First-principles data

- monoclinic (P21/c) ZrO2 with Sr on 3.12% of the cation sites and compensating vacancies on 1.56% of the O sites, clamped to the polar phase's (001) plane at -2% biaxial strain, in its own lowest orientation, one quasi-random Zr31SrO63 cell: r²SCAN+rVV10 density 5.952 g/cm³, effective polar phonon frequency 360 cm-1
- wurtzite Al0.83Sc0.17N with In on 4.17% of the cation sites, stress-free, one quasi-random Al38Sc8In2N48 cell: r²SCAN+rVV10 density 3.552 g/cm³, effective polar phonon frequency (perpendicular to c) 631 cm-1, effective polar phonon frequency (along c) 550 cm-1
- Hf0.5Zr0.5O2:In (18.8 cat%) in the monoclinic P21/c phase with compensating V_O on 4.69% of sites, fully relaxed Hf13Zr13In6O61 supercell, one special quasi-random structure: r²SCAN+rVV10 density 7.657 g/cm³, effective polar phonon frequency 342 cm-1
- solid Ru(C9H12)(acac)2 (C9H12 has SMILES C1=CC2CC=CC(C1)C2), molecular crystal, space group P-1, 2 formula units per primitive cell: rev-vdW-DF2 density 1.606 g/cm³
- solid C3H6Cl6Si3 (SMILES Cl[Si]1(Cl)C[Si](Cl)(Cl)C[Si](Cl)(Cl)C1), P-1 molecular crystal with 2 formula units in the primitive unit cell: rev-vdW-DF2 density 1.857 g/cm³, lowest optical phonon wavenumber at Γ 38 cm-1
- solid Ru(C5H4SiMe3)2 (C5H4SiMe3 has SMILES C[Si](C)(C)c1cc[cH-]c1), molecular crystal, space group P21/c, Z = 2 in the primitive cell, hypothetical structure based on the Fe analogue: rev-vdW-DF2 density 1.512 g/cm³, lattice constant along the unique axis 7.872 Å
- non-crystalline VSi2, generated by melt quenching: DFT (PBEsol) (remark: not fully relaxed; a learned potential made the glass) density 4.35 g/cm³, volume change from the P6222 crystal with as many atoms (uncertain by 0.5 points or more) 9.3 %
- Ti-doped t-Hf0.5Zr0.5O2 (P42/nmc, 6.25% Ti on cation sites), epitaxially strained to the (111) plane of the polar phase at +3% biaxial strain, in its own lowest-energy orientation, single Hf15Zr15Ti2O64 SQS: r²SCAN+rVV10 (remark: the tetragonal cell is distorted, and is tetragonal only on average) density 7.874 g/cm³, effective polar phonon frequency 199 cm-1